Computed values

* wet-chemical oxidation of the Ge-H bond in Ge(OH)3-H with an aqueous H2O2 solution, 3 extra explicit H2O, [etchant] = 1 M, multistep oxidation pathway: LC-ωPBE-D3(BJ)/SMD//B3LYP-D4 (remark: this method missed its lab check) Gibbs energy of the reactant complex relative to the separated reactants (25 °C) 24.6 kJ/mol, Gibbs energy of the first transition state relative to the separated reactants (Ge-O forms and 2 H transfers, 25 °C) 81.7 kJ/mol, Gibbs energy of the intermediate relative to the separated reactants (adduct, 25 °C) 79.5 kJ/mol, Gibbs energy of the second transition state relative to the separated reactants (H-O forms, Ge-H breaks and O-O breaks, 25 °C) 164.1 kJ/mol, Gibbs energy of the product complex relative to the separated reactants (25 °C) -356.2 kJ/mol